DFT results

1. SiHCl2 adsorbed on Si-terminated MnP-structured RhSi(011) (b < a < c) precovered with 10.1 F nm⁻², 1.58 nm² surface supercell: rev-vdW-DF2 (remark: the surface itself rearranges; the layer rearranges into a lower form than its reference; the layer has a lower arrangement that the search missed; may include a further rebuilding of the surface) shortest Si–Rh bond length between adsorbate and surface 2.28 Å, shortest H–Rh bond length between adsorbate and surface 1.66 Å, shortest Cl–Rh bond length between adsorbate and surface 2.63 Å, max. Cl-Si bond length (adsorbate) 2.15 Å, Si–H bond length in the adsorbate 1.74 Å